Calculated properties

LiHg2BSe4 (I-4)
functional: MACE-MPA-0 (machine-learned potential)
frequency of the lowest Γ-point optical mode (negative values denote imaginary frequencies): 32.60 1/cm

hexagonal lanthanum platinum palladium phosphide La₂PtPdP₂ (P6̄m2)
functional: DFT-PBEsol
frequency of the lowest Γ-point optical mode (negative values denote imaginary frequencies): 43.85 1/cm
basal-plane resistivity due to electron-phonon scattering at 300 K: 37.29 micro-ohm cm
300 K lattice-scattering resistivity along c: 163.5 micro-ohm cm
total EPC strength λ: 0.237
electron mean free path at 300 K: 7.927 nm

Al2RuCu (Fm-3m), on the lattice of Ti2RuCu
functional: DFT-HSE06
frequency of the lowest Γ-point optical mode (negative values denote imaginary frequencies): 111.5 1/cm

Zr2C (P-31m)
functional: PET-OMat-S (machine-learned potential)
frequency of the lowest Γ-point optical mode (negative values denote imaginary frequencies): 128.6 1/cm

RbNaAsH (P3m1), on the lattice of CsNaAsH
functional: DFT-PBEsol
frequency of the lowest Γ-point optical mode (negative values denote imaginary frequencies): 46.38 1/cm

orthorhombic CaTlCsBrI₃ (Imm2)
functional: MACE-MPA-0 (machine-learned potential)
frequency of the lowest Γ-point optical mode (negative values denote imaginary frequencies): -25.99 1/cm

trigonal calcium aluminum germanide CaAl₂Ge₂ (P3̄m1), at the lattice parameters of YAl₂Ge₂
functional: DFT-PBEsol
frequency of the lowest Γ-point optical mode (negative values denote imaginary frequencies): 90.37 1/cm

tetragonal Cs₄FrHBr₄ (I4/m), +3% [100] uniaxial strain, lateral dimensions fixed
functional: DFT-r2SCAN
frequency of the lowest Γ-point optical mode (negative values denote imaginary frequencies): 12.24 1/cm

rhombohedral bismuth selenide, +2.4% [112̄0] uniaxial strain, lateral dimensions fixed
functional: r2SCAN+D3(BJ)
frequency of the lowest Γ-point optical mode (negative values denote imaginary frequencies): 37.62 1/cm

tetragonal Pb₂CdSeTe₂ (I4̄m2), at the lattice parameters of CdHg₂SeTe₂
functional: PET-OMAD-S (machine-learned potential)
frequency of the lowest Γ-point optical mode (negative values denote imaginary frequencies): -63.36 1/cm

AlB2-type vanadium diboride (P6/mmm), under uniaxial strain of +1.5% in the [0001] direction
functional: N12
frequency of the lowest Γ-point optical mode (negative values denote imaginary frequencies): 488.9 1/cm

YZrB4 (P6/mmm)
functional: DFT (LDA)
frequency of the lowest Γ-point optical mode (negative values denote imaginary frequencies): 199.7 1/cm

La2PtTe (R-3m)
functional: rev-vdW-DF2
frequency of the lowest Γ-point optical mode (negative values denote imaginary frequencies): 78.92 1/cm

tetragonal WO3 (P4/ncc), +3% uniaxial strain along [110], other dimensions held
functional: PET-OMAD-S (machine-learned potential)
frequency of the lowest Γ-point optical mode (negative values denote imaginary frequencies): -246.8 1/cm

triclinic Au₄Se₄IBr₃ (P1)
functional: PET-MAD-S 1.6 (machine-learned potential)
frequency of the lowest Γ-point optical mode (negative values denote imaginary frequencies): 14.24 1/cm

SrAsH (R3m)
functional: DFT-PBEsol
frequency of the lowest Γ-point optical mode (negative values denote imaginary frequencies): 121.4 1/cm
average high-frequency dielectric constant: 8.095
static refractive index n(0) averaged over directions: 2.845

Pb3CdTe4 (Pmmm), +2% biaxial strain in the (001) plane, other dimensions held
functional: GFN1-xTB (tight binding)
frequency of the lowest Γ-point optical mode (negative values denote imaginary frequencies): -40.60 1/cm

trigonal Hg₆S₃Se₂Te (P3m1), at the lattice parameters of Cd₆S₃Se₂Te
functional: DFT-PBEsol
frequency of the lowest Γ-point optical mode (negative values denote imaginary frequencies): 11.37 1/cm

orthorhombic CoPt intermetallic (Pmma)
functional: MACE-MPA-0 (machine-learned potential)
frequency of the lowest Γ-point optical mode (negative values denote imaginary frequencies): 75.75 1/cm

orthorhombic PdNi₂AgSn₂ intermetallic (Cmmm)
functional: HSE03
frequency of the lowest Γ-point optical mode (negative values denote imaginary frequencies): 24.09 1/cm

Ti3MoC2N2 (Cmmm)
functional: GFN1-xTB (tight binding)
frequency of the lowest Γ-point optical mode (negative values denote imaginary frequencies): 48.82 1/cm

GaAl5NAs5 (P3m1)
functional: DFT-r2SCAN
frequency of the lowest Γ-point optical mode (negative values denote imaginary frequencies): -27.69 1/cm

tetragonal Sc₂RhPd intermetallic (P4/mmm)
functional: MACE-MPA-0 (machine-learned potential)
frequency of the lowest Γ-point optical mode (negative values denote imaginary frequencies): 96.16 1/cm

orthorhombic AuLaSrSTe₂ (Cmcm), biaxially strained by +1.6% in the (001) plane
functional: DFT-r2SCAN
frequency of the lowest Γ-point optical mode (negative values denote imaginary frequencies): -38.90 1/cm

tetragonal Ga₂In₂BAs₅ (I4̄m2), under uniaxial strain of +3% in the [110] direction
functional: GAM
frequency of the lowest Γ-point optical mode (negative values denote imaginary frequencies): 45.08 1/cm

tetragonal francium rhodium fluoride Fr₂RhF₅ (P4/mmm)
functional: DFT-r2SCAN
frequency of the lowest Γ-point optical mode (negative values denote imaginary frequencies): 41.46 1/cm

orthorhombic cesium potassium palladium chloride CsKPdCl₄ (Pmmm), biaxially strained by +1.5% in the (001) plane
functional: DFT-PBEsol
frequency of the lowest Γ-point optical mode (negative values denote imaginary frequencies): 56.67 1/cm
average high-frequency dielectric constant: 2.723
static refractive index n(0) averaged over directions: 1.650

AlInTeS5 (P1), on the lattice of InGaTeS5
functional: DFT-PBEsol
frequency of the lowest Γ-point optical mode (negative values denote imaginary frequencies): 45.57 1/cm

tetragonal Al₃PAs₂ (I4/mmm)
functional: MACE-MPA-0 (machine-learned potential)
frequency of the lowest Γ-point optical mode (negative values denote imaginary frequencies): 66.14 1/cm

orthorhombic Ga₃In₂P₂As₃ (Imm2), biaxially strained by +1% in the (001) plane
functional: DFT-PBEsol
frequency of the lowest Γ-point optical mode (negative values denote imaginary frequencies): 48.63 1/cm

tetragonal strontium copper oxide SrCu₂O₂ (I4₁/amd), under uniaxial strain of -2% in the [001] direction
functional: DFT-r2SCAN
frequency of the lowest Γ-point optical mode (negative values denote imaginary frequencies): 45.74 1/cm
mean phonon thermal conductivity κ_ph at a temperature of 300 K: 1.978 W/mK
κ_L perpendicular to c at 300 K: 1.813 W/mK
lattice thermal conductivity κ_L along c at 300 K: 2.307 W/mK
average κ_L at 300 K (isotopically pure): 1.985 W/mK

cubic lanthanum iron fluoride LaFeF₆ (Fm3̄m), biaxially strained by -0.8% in the (110) plane
functional: DFT-r2SCAN
frequency of the lowest Γ-point optical mode (negative values denote imaginary frequencies): -45.21 1/cm